Simulation summary

Within r2SCAN, N5Zr8 (R-3m) is found to have a density of 6.83 g/cm³, a cohesive energy of 6.87 eV/atom and a states at Fermi level of 0.53 per eV per atom.
low-temperature Ir2LaSi2 was studied in r2SCAN, where its density equals 10.90 g/cm³, its energy above competing phases equals -87 meV/atom, its cohesive energy equals 6.63 eV/atom and its states at Fermi level equals 0.31 per eV per atom.
Al2BiNdO6 (Imm2) was studied in HSE06, where its density equals 7.84 g/cm³ and its energy above competing phases equals 48 meV/atom.
Ge3Nb2Ti3 (P63/mcm) was studied in r2SCAN, where its density equals 6.78 g/cm³, its energy above competing phases equals 47 meV/atom, its cohesive energy equals 5.46 eV/atom and its states at Fermi level equals 0.65 per eV per atom.
Within r2SCAN, Mg2ZrO4 (Imma) is found to have a density of 4.09 g/cm³, an energy above competing phases of 84 meV/atom and a cohesive energy of 6.14 eV/atom.
Within optB86b-vdW, LuOI (P4/nmm) is found to have a density of 7.76 g/cm³ and an energy above competing phases of -86 meV/atom.
face-centered cubic lanthanum metal (spin polarization neglected) was studied in r2SCAN+rVV10, where its density equals 6.48 g/cm³, its cohesive energy equals 4.22 eV/atom and its states at Fermi level equals 1.868 per eV per atom. When La (P63/mmc) is measured, the cohesive energy is 431 kJ/mol, or 4.467 eV per atom (atomisation enthalpy). When La (fcc, Fm-3m) is measured, the density is 6.15 g/cm³ (293 K).
KP3Zn4 (R-3m) was studied in r2SCAN, where its density equals 4.11 g/cm³, its energy above competing phases equals -8 meV/atom and its cohesive energy equals 2.52 eV/atom.
Within r2SCAN, Ni3Sr (P63/mmc) is found to have a density of 6.05 g/cm³, an energy above competing phases of 25 meV/atom, a cohesive energy of 3.93 eV/atom and a states at Fermi level of 0.93 per eV per atom.
Within r2SCAN+rVV10, olivine-type magnesium thioaluminate is found to have a density of 2.58 g/cm³, an energy above competing phases of -28 meV/atom and a cohesive energy of 4.50 eV/atom.
N4Sc3Ta (Cmmm) was studied in r2SCAN, where its density equals 7.01 g/cm³, its energy above competing phases equals 35 meV/atom, its cohesive energy equals 6.90 eV/atom and its states at Fermi level equals 0.21 per eV per atom.
SSc3Se2 (Immm) was studied in r2SCAN, where its density equals 4.61 g/cm³, its energy above competing phases equals 47 meV/atom, its cohesive energy equals 5.25 eV/atom and its states at Fermi level equals 0.50 per eV per atom.
Within r2SCAN+rVV10, SnYZr (P4/nmm) is found to have a density of 6.36 g/cm³, an energy above competing phases of -8 meV/atom, a cohesive energy of 5.33 eV/atom and a states at Fermi level of 0.65 per eV per atom.
Within r2SCAN, Ag16Cu8MoP7Se32 (P1) is found to have a density of 5.73 g/cm³, an energy above competing phases of 31 meV/atom and a cohesive energy of 3.10 eV/atom.
AgO33Pb27Ti2 (P1) was studied in r2SCAN+rVV10, where its density equals 9.20 g/cm³, its energy above competing phases equals 84 meV/atom and its cohesive energy equals 4.39 eV/atom.
Au4Ge4Sr3 (Immm) was studied in r2SCAN, where its density equals 8.60 g/cm³, its energy above competing phases equals -4 meV/atom, its cohesive energy equals 3.79 eV/atom and its states at Fermi level equals 0.44 per eV per atom.
Within r2SCAN, CoLa6Pb2 (Amm2) is found to have a density of 7.56 g/cm³, an energy above competing phases of 50 meV/atom, a cohesive energy of 4.20 eV/atom and a states at Fermi level of 0.66 per eV per atom.
Within r2SCAN, CaO12Pd3V4 (Im-3) is found to have a density of 6.22 g/cm³, an energy above competing phases of 145 meV/atom, a cohesive energy of 5.41 eV/atom and a states at Fermi level of 0.36 per eV per atom.
AlCu2GaS2Se2 (C2) was studied in r2SCAN, where its density equals 4.63 g/cm³, its energy above competing phases equals 31 meV/atom and its cohesive energy equals 3.89 eV/atom.
CdIn3Sr2 (Cm) was studied in r2SCAN+rVV10, where its density equals 6.04 g/cm³, its energy above competing phases equals 5 meV/atom, its cohesive energy equals 2.76 eV/atom and its states at Fermi level equals 0.33 per eV per atom.
Pb15Zr16WO48 (P1) was studied in r2SCAN, where its density equals 7.88 g/cm³, its cohesive energy equals 6.13 eV/atom and its states at Fermi level equals 0.00 per eV per atom.
Within r2SCAN+rVV10, cubic antiperovskite Ca3OSn is found to have a density of 3.83 g/cm³, an energy above competing phases of -68 meV/atom and a cohesive energy of 4.44 eV/atom.
palladium (spin polarization neglected) was studied in r2SCAN+rVV10, where its density equals 12.01 g/cm³, its cohesive energy equals 4.43 eV/atom and its states at Fermi level equals 2.274 per eV per atom. Experimentally, Pd (Fm-3m) has a cohesive energy of 3.89 eV per atom (tabulated as surface binding energy, taken equal to cohesive energy). Experimentally, Pd (cubic, Fm-3m) has a density of 12.02 g/cm³ (293 K).
CV3 (P6322) was studied in r2SCAN, where its density equals 5.86 g/cm³, its energy above competing phases equals 111 meV/atom, its cohesive energy equals 5.73 eV/atom and its states at Fermi level equals 0.76 per eV per atom.
Within HSE06, AgTa2Te4 (C2/m) is found to have a density of 9.12 g/cm³ and an energy above competing phases of 45 meV/atom.
Within r2SCAN, MgYZn (P-62m) is found to have a density of 4.38 g/cm³, an energy above competing phases of -20 meV/atom, a cohesive energy of 2.76 eV/atom and a states at Fermi level of 0.70 per eV per atom.
Within r2SCAN, AsBiMg2O6 (Cmcm) is found to have a density of 5.46 g/cm³, an energy above competing phases of 13 meV/atom and a cohesive energy of 4.62 eV/atom.
Within r2SCAN, O12RuY6 (R-3) is found to have a density of 5.38 g/cm³, an energy above competing phases of 15 meV/atom and a cohesive energy of 6.70 eV/atom.
Ba2Nb4O18Zr3 (P21/c) was studied in r2SCAN, where its density equals 5.38 g/cm³, its energy above competing phases equals 41 meV/atom and its cohesive energy equals 6.92 eV/atom.
Within r2SCAN+rVV10, Al2Cu2SeTe3 (C2) is found to have a density of 5.22 g/cm³, an energy above competing phases of 13 meV/atom and a cohesive energy of 3.70 eV/atom.
Within r2SCAN, RhTa3 (Pm-3n) is found to have a density of 15.81 g/cm³, an energy above competing phases of -53 meV/atom, a cohesive energy of 7.69 eV/atom and a states at Fermi level of 0.37 per eV per atom.
Within HSEsol, AuPb7Sn8Te16 (Cm) (spin polarization neglected) is found to have a density of 7.48 g/cm³.